crystal	symmetry	case	method	remark	defect formation energy [eV]
ordered Cd0.5Zn0.5Te	P1	neutral Cu interstitial defect (Cu_i), 32-atom cell, chemical potentials of the pure elements	DFT-PBE	doubtful: it includes the strain energy of another functional's geometry	2.37
W3Ge2Si4	Fmm2	neutral Si vacancy (next to 2 Ge, 3 Si and 5 W), 27-atom cell, from the pure elements	DFT-PBE	-	2.13